DFT results

Compound	Symmetry	Functional	E_form [eV per atom]	experimental value
ZnHfN2	R-3m	r2SCAN	-1.14	-
MgWO4	#88	MS1	-2.35	MgWO4 (P2/c): formation enthalpy -1516 kJ/mol (298 K)